Calculated properties

Calculations on Pm-3m HfRu(100) on Pmn21 Cu2CdSiSe4(010) with r²SCAN+rVV10 with HSE06 band edges (remark: this method failed a lab check: a barrier's change between two metals on one substrate) yield a Schottky barrier Φ_n of 0.605 eV and a Schottky barrier Φ_p of 0.969 eV.
With r²SCAN+rVV10 with HSE06 band edges, we obtain for a film of face-centered cubic platinum (111) on orthorhombic Cu3AsS4 (010) (remark: this method failed a lab check: a barrier's change between two metals on one substrate) a Schottky barrier Φ_n of 0.360 eV and a Schottky barrier Φ_p of 0.609 eV.
Calculations on a film of hexagonal carbon (0001) on tetragonal cesium azide (100) with r²SCAN+rVV10 with HSE06 band edges (remark: this method failed a lab check: a barrier's change between two metals on one substrate) yield a Schottky barrier Φ_n of 3.97 eV and a Schottky barrier Φ_p of 1.44 eV.
With r²SCAN with HSE06 band edges, we obtain for NiGa on AlGaAs2(110) (remark: this method failed a lab check: a barrier's change between two contacts on one III–V crystal; this method failed a lab check: a barrier's change between two nitrides or other such compounds on Si or Ge) a Schottky barrier Φ_n of 0.908 eV and a Schottky barrier Φ_p of 0.831 eV.
Calculations on the aluminum arsenide (001)/titanium disilicide interface with r²SCAN with HSE06 band edges (remark: this method failed a lab check: a barrier's change between two contacts on one III–V crystal; this method failed a lab check: a barrier's change between two nitrides or other such compounds on Si or Ge) yield a Schottky barrier Φ_n of 0.762 eV and a Schottky barrier Φ_p of 1.23 eV.
With r²SCAN with HSE06 band edges, we obtain for VGe2 on SiGe(001) a Schottky barrier Φ_n of 0.685 eV and a Schottky barrier Φ_p of 0.349 eV.
Calculations on a film of MgCu2-type ZrW2 (111) on trigonal GST (0001) with r²SCAN+rVV10 with HSE06 band edges (remark: this method failed a lab check: a barrier's change between two metals on one substrate) yield a Schottky barrier Φ_n of 0.0494 eV and a Schottky barrier Φ_p of 0.283 eV.
With r²SCAN+rVV10 with HSE06 band edges, we obtain for a film of tetragonal Zr2Ni (110) on orthorhombic aluminum tetraoxycarbide (110) (remark: this method failed a lab check: a barrier's change between two metals on one substrate) a Schottky barrier Φ_n of 1.73 eV and a Schottky barrier Φ_p of 3.48 eV.